DFT results

CrCa6N5 [P63/mcm]; r2SCAN shifted to the HSE06 gap; long-wavelength refractive index 2.30; clamped-ion dielectric permittivity ε(∞) 5.31; real part of the complex refractive index at 589 nm 2.62; optical birefringence (λ → ∞) 0.110; birefringence (λ = 589 nm) 0.275; optical absorption edge at 1 μm⁻¹ (direct transitions only) 2.02 eV
C16H15FN2Pd [C2/c]; r2SCAN+rVV10 shifted to the HSE06 gap; long-wavelength refractive index 1.80; clamped-ion dielectric permittivity ε(∞) 3.25; real part of the complex refractive index at 589 nm 1.85; optical birefringence (λ → ∞) 0.128; birefringence (λ = 589 nm) 0.143; V-number 23
AuNa2P [Cmcm]; r2SCAN shifted to the HSE06 gap; long-wavelength refractive index 3.33; clamped-ion dielectric permittivity ε(∞) 11.1; real part of the complex refractive index at 589 nm 2.42; optical birefringence (λ → ∞) 1.477; birefringence (λ = 589 nm) 1.977; optical absorption edge at 1 μm⁻¹ (direct transitions only) 1.07 eV
Bi2Sr4S [I4/mmm]; r2SCAN+rVV10 shifted to the HSE06 gap; long-wavelength refractive index 3.05; clamped-ion dielectric permittivity ε(∞) 9.27; real part of the complex refractive index at 589 nm 3.57; optical birefringence (λ → ∞) 0.169; birefringence (λ = 589 nm) 0.059; optical absorption edge at 1 μm⁻¹ (direct transitions only) 1.13 eV
C14H15BrO3 [P21]; r2SCAN+rVV10 shifted to the HSE06 gap; long-wavelength refractive index 1.71; clamped-ion dielectric permittivity ε(∞) 2.92; real part of the complex refractive index at 589 nm 1.74; optical birefringence (λ → ∞) 0.250; birefringence (λ = 589 nm) 0.284; V-number 28
Ba8Mn8O21 [Pm]; r2SCAN+U shifted to the HSE06 gap; long-wavelength refractive index 2.21; clamped-ion dielectric permittivity ε(∞) 4.89; real part of the complex refractive index at 589 nm 2.35; optical birefringence (λ → ∞) 0.079; birefringence (λ = 589 nm) 0.099; optical absorption edge at 1 μm⁻¹ (direct transitions only) 2.66 eV
Cd2K2OSe2 [C2/m]; r2SCAN+rVV10 shifted to the HSE06 gap; long-wavelength refractive index 2.18; clamped-ion dielectric permittivity ε(∞) 4.75; real part of the complex refractive index at 589 nm 2.34; optical birefringence (λ → ∞) 0.094; birefringence (λ = 589 nm) 0.132; optical absorption edge at 1 μm⁻¹ (direct transitions only) 2.46 eV
C29H20CoN2O3P [C2]; r2SCAN+rVV10 shifted to the HSE06 gap; long-wavelength refractive index 1.80; clamped-ion dielectric permittivity ε(∞) 3.24; real part of the complex refractive index at 589 nm 1.85; optical birefringence (λ → ∞) 0.075; birefringence (λ = 589 nm) 0.081; V-number 24